1. MgTl2GeCl6 [R-3]: r2SCAN+rVV10 shortest Mg–Cl bond length 2.49 angstrom, shortest Ge–Cl bond length 2.63 angstrom, shortest Tl–Cl bond length 3.20 angstrom
2. Sn2NpKCl8 [P-1]: r2SCAN+rVV10 net spin moment 0.3 μB per atom
3. Ru3CoY2 [R-3m]: r2SCAN meta-GGA shear modulus of elasticity 36.5 GPa, tensile modulus 102 GPa, Poisson ratio (ν) 0.39, theoretical density 8.72 g/cm³, incompressibility K 154 GPa, universal anisotropy index A^U 1.6
4. In3Ir2La2 [C2/m]: r2SCAN meta-GGA number of electrons in occupied 5s states per In atom 1.1, In 5s-band center vs. EF (occupied states) -6.05 eV, number of electrons in occupied 5p states per In atom 2.0, In 5p-band center vs. EF (occupied states) -2.98 eV
5. AlCr3Ta2 [R-3m]: r2SCAN meta-GGA bulk modulus B0 229 GPa
6. Zn3Cu2Ni4 [C2/m]: r2SCAN meta-GGA width of the photon-energy range with hyperbolic dispersion 0.00 eV, average interband contribution to Im(ε) in the 800–2500 nm range 33
7. RuAcO4Cl [C2/m]: r2SCAN meta-GGA shortest Ru–O bond length 1.73 angstrom, shortest Ac–O bond length 2.54 angstrom, shortest Ac–Cl bond length 2.94 angstrom
8. Pd3AuBi6Sb2 [R-3]: r2SCAN+rVV10 ⟨q_Bader⟩(Pd) -0.52 e, ⟨q_Bader⟩(Au) -0.71 e, ⟨q_Bader⟩(Bi) 0.33 e, ⟨q_Bader⟩(Sb) 0.15 e
9. InZnLaSe3 [Cmcm]: r2SCAN+rVV10 shifted to the HSE06 gap calculated offset of the absorption onset above the band gap 0.11 eV, absorption threshold for vertical transitions at α = 10 μm⁻¹ 3.17 eV, linear absorption coefficient (direct transitions, 589 nm) 0.00 per μm, ideal solar cell efficiency for a 0.5 μm thick absorber with direct absorption only 17.3 %
10. Tl-1212 Cu2PrBa2TlO7: r2SCAN+U (remark: 4f levels left out) energy above hull (E_hull) 0.0 meV per atom, theoretical density 7.41 g/cm³, total magnetic moment without the 4f contribution 0.00 μB per formula unit, spin-orbit-corrected formation energy per atom -2.073 eV/atom
11. ZnIrNi [I4mm]: r2SCAN meta-GGA resistivity–mean free path product along the worst axis 41.3 ×10⁻¹⁶ Ω m²
12. CoPO4 [P21/c]: r2SCAN+U average atomic basin volume of cobalt from Bader analysis 9.6 Å³, average atomic basin volume of phosphorus from Bader analysis 2.8 Å³, average atomic basin volume of oxygen from Bader analysis 16.5 Å³
13. ordered Mg0.75Hg0.25O [Pmn21]: HSE06 hybrid DFT calculated smallest direct band-gap energy Eg,dir 2.67 eV, calculated Eg^SOC 2.54 eV, calculated lowest direct energy gap with spin–orbit effects 2.65 eV
14. TaAgS3 [P21/m]: r2SCAN+rVV10 in-plane electron effective mass 0.34 m_e, electron density-of-states effective mass 0.82 m_e, conduction band effective density of states Nc at room temperature 1.9e+19 per cm³, ΔE to next CB 0.48 eV, hole eff. mass 0.35 m_e, hole effective mass parallel to the layers 0.24 m_e
15. NaCuF4 [P21/c]: r2SCAN meta-GGA EFG tensor eigenvalue Vzz for Na 1.29 ×10²¹ V/m², quadrupole asymmetry parameter for sodium 0.54, Na quadrupolar coupling constant CQ (absolute value) 3.24 MHz, highest Na NQR frequency 1.70 MHz, EFG tensor eigenvalue Vzz for Cu -24.8 ×10²¹ V/m², quadrupole asymmetry parameter for copper 0.04
16. SrMgCu2Ge2 [P-3m1]: r2SCAN meta-GGA elastic stiffness constant C11 161 GPa, elastic stiffness constant C12 43.1 GPa, elastic stiffness constant C13 36.0 GPa, elastic stiffness constant C33 102 GPa, elastic stiffness constant C44 36.7 GPa, elastic stiffness constant C14 11.8 GPa
17. Sn4NbHf [I4/mcm]: r2SCAN meta-GGA R(450 nm) 53 %, R(550 nm) 53 %, R(633 nm) 53 %, R(650 nm) 54 %
18. Pu3YK4O12 [I4/mmm]: r2SCAN meta-GGA energy above hull (E_hull) 28 meV per atom, atomization energy per atom 5.33 eV/atom, theoretical density 6.28 g/cm³, spin-orbit-corrected formation energy per atom -2.825 eV/atom
19. CuAl5 [P4/mmm]: r2SCAN meta-GGA PDOS(EF) of copper 3d orbitals per eV per atom of Cu 0.091, PDOS(EF) of aluminum 3p orbitals per eV per atom of Al 0.25
20. FrFeS2O8 [P-3]: r2SCAN+U absolute value of the spin moment μS at the Fe site (SOC included) 4.07 μ_B
21. Fe2LaSr2O7 [I4/mmm]: r2SCAN+U wavelength of the reflectance dip 660 nm, R at the reflectance dip 8 %
22. ordered SrIn0.5Ga0.5 [P4/mmm]: r2SCAN meta-GGA R(450 nm) 63 %, R(550 nm) 51 %, R(633 nm) 62 %, R(650 nm) 63 %
23. Sn3K2Br8 [C2/m]: r2SCAN+rVV10 electron density-of-states effective mass 0.61 m_e, conduction band effective density of states Nc at room temperature 1.2e+19 per cm³, ΔE to next CB 0.68 eV, hole eff. mass 3.4 m_e, mh* (DOS) 7.5 m_e, 300 K effective density of valence-band states NV 5.1e+20 per cm³
24. LaMg3Rh4 [P4/mmm]: r2SCAN meta-GGA DOS at EF 0.55 per eV per atom